Computed values

Q: What does r²SCAN+rVV10 give for a free-standing (001) film of 4 cation layers cut from polar orthorhombic (Pca21) HfO2 (polar axis c, bare, faces named by its polarization as cut) (remark: not checked against measurements; the film left that phase as it relaxed, and what it became depends on the search)?
A: The mean cation–O bond length for 2-coordinate O on the positively polarized surface is 2.02 angstrom, the average Bader charge of 2-fold coordinated O on the positive polar surface is -1.28 e, the mean cation–O bond length for 3-coordinate O on the positively polarized surface is 2.08 angstrom and the average Bader charge of 3-fold coordinated O on the positive polar surface is -1.32 e.

Task: estimate the DFT-r2SCAN result for H_i migration in Ni2Si [Pnma, orthorhombic] (remark: not checked against measurements; reaching this path from the most stable site may cost more).
Answer: E_m (3D diffusion, without ZPE) 0.49 eV and migration energy for three-dimensional diffusion including zero-point energy 0.53 eV

Task: estimate the DFT-r2SCAN result for C at the coincidence interface of Cu(111) with Ru(0001) (one solute atom per 0.72 nm², matched at 13:12 surface cells, rotated by 16.1°, Ru strained by -2.7% and -2.7%) (remark: not checked against measurements; an idealized interface, with no sites tried inside the Ru; the conductor would break within itself first).
Answer: free-surface segregation energy from an interstitial site in bulk Cu (negative if bound) (solute on the Ru fracture surface) -2.34 eV

Q: What does LAK on r²SCAN geometries give for an H atom (neighbours Ga at 1.58 Å (which has 3 O), Ga at 1.97 Å (5 O); nearest O at 2.42 and 2.56 Å) at interstitial H (charge -1; as H on metal; nearest metals Ga at 1.6 Å, Ga at 2.0 Å, Zn at 2.6 Å, Zn at 3.1 Å and In at 3.3 Å) in amorphous phase of In-Ga-Zn-O with 2:1:3 cation stoichiometry (remark: such values missed their lab check, which had only other elements; a learned potential made the glass; usually not the lowest form at this charge)?
A: The ²H quadrupole coupling constant C_Q is 0.095 MHz and the asymmetry parameter η of the electric field gradient tensor is 0.04.

Q: What does ωB97X-D3(BJ) give for gaseous CHF2I⁺ (doublet, cation of: difluoroiodomethane)?
A: The zero-point vibrational energy (ZPVE) is 0.602 eV, the lowest harmonic vibrational frequency is 171 cm-1 and the maximum harmonic vibrational wavenumber is 3181 cm-1.

Q: What does transition-state theory on r²SCAN+rVV10 give for bis(cyclopentadienyl)ruthenium adsorbed on a full inhibitor layer of acetylacetone (enol) (bound by Hacac → C5H7O2* + ½ H2; 3.4 per nm²) on bare TiN(100) (1.78 nm² cell) (remark: not checked against measurements; with estimated vibrations)?
A: The Arrhenius E_a for molecular desorption at 250 °C is 0.47 eV, the log10 A (s⁻¹), molecular desorption, 250 °C is 16.3, the log10 of the molecular desorption rate constant in s⁻¹ at 150 °C is 10.7, the log10 of the molecular desorption rate constant in s⁻¹ at 250 °C is 11.8 and the log10 of the molecular desorption rate constant in s⁻¹ at 350 °C is 12.5.

Q: What does DFT-HSE06 give for interstitial Ti in cubic Y2O3 [Ia-3] (remark: this charge state isn't settled)?
A: The d_min(Ti–O), q = +4 is 1.80 angstrom, the d_min(Ti–O), q = +3 is 1.99 angstrom, the d_min(Ti–O), q = +2 is 2.18 angstrom, the d_min(Ti–O), q = +1 is 2.26 angstrom and the d_min(Ti–O), q = -1 is 2.21 angstrom.

Task: estimate the optB88-vdW//rev-vdW-DF2 result for the CH2C(CH)N adsorbate on a Ni/Si-terminated NiSi(010) slab (bulk axes b < a < c) (remark: the same calculation in rev-vdW-DF2 missed its lab check).
Answer: formation energy relative to CH4(g), NH3(g) and H2(g) 3.14 eV

Q: What does r²SCAN+rVV10 give for one Ir atom on a free-standing octahedral (1T) PtSe2 monolayer missing one Se atom from the upper face and a nearest Se atom from the lower face (adatom at its binding site)?
A: The net atomic charge of Ir from Bader analysis is 0.06 e, the Hirshfeld spin moment of Ir is 0.82 μB, the total magnetic moment is 1 μB and the nearest-neighbor Ir–Pt distance is 2.48 angstrom.

Task: estimate the scalar-relativistic MP2 result for a two-atom system of uncharged Ni and W in free space (head-on approach along the lowest potential curve found, at the stated c.m. energy) (remark: not checked against measurements; lacks spin-orbit coupling, which matters here; less sure, as one determinant describes the pair poorly).
Answer: distance of closest approach at 100 eV 1.053 angstrom

Q: What does DFT-r2SCAN give for oxygen vacancy (V_O) close to the interface between amorphous SiO2 and amorphous InGaZnO4 (model 2) (z = 3.0 Å into a-SiO2 (z = 0 at interface 2), bonding neighbors: 2 Si) (remark: one site in one model; a metastable level in HSE06; a nearby site is lower; a lower state of another sort isn't counted; the same calculation in HSE06 missed its lab check)?
A: The thermodynamic transition level ε(+1/0) relative to the valence band maximum of amorphous InGaZnO4 is 1.18 eV.

Q: What does r²SCAN+rVV10 give for the etch step (*O)3Si(OH) + HF(g) + NH3(g) → (*O)3SiF + H2O(g) + NH3(g) (HF replacing OH, with NH3 as the proton's relay) on OH-terminated a-SiO2, 4.1 OH/nm² (Si site with initial Si–O bond lengths of 1.60, 1.63, 1.64 and 1.64 Å, cell area 1.45 nm²) (remark: this method missed its lab check on barriers; a higher saddle may lie on the way; one patch of a glass that a learned potential made; one site of one small amorphous model; the surface is metastable, as it has a lower form)?
A: The ΔE‡ relative to the adsorbed state is 0.90 eV, the transition state energy with respect to the separated reactants is -0.94 eV, the reverse barrier from an intermediate is 0.35 eV and the effective barrier including desorption, defined as the largest rise from any state to a later state is 1.57 eV.